formula & space group & case & method & result \\
\hline
InSbSe2 & R3m, rhombohedral & - & r2SCAN meta-GGA & volume 29.1 A^3/atom \\
Cs2KAlP2 & Ibam, orthorhombic & - & r2SCAN+rVV10 & ΔEf -0.67 eV per atom \\
CaPd2Sn2 & P-4m2, tetragonal & wavelength: 633, thickness: 10 & PBEsol, for the best-conducting or the mean polarisation & energy of the first plasmon for the polarisation of highest conductivity or averaged over polarisations 11.80 eV \\
K3Ba3AsP2 & Imm2, orthorhombic & - & r2SCAN+rVV10 & density 3.29 g/cc; signed distance to the hull of all other phases (positive above) 38 meV/atom; cohesion energy 3.09 eV per atom \\